DFT results

* monoclinic ordered In₀.₅Ga₀.₅Se (C2/c): PBEsol average distance from the Se site to its 2 nearest neighbors 2.436 angstrom
* monoclinic CdO₂Se₂Sr₂Zn (Cm): r2SCAN average distance from the Se site to its 2 nearest neighbors 2.614 angstrom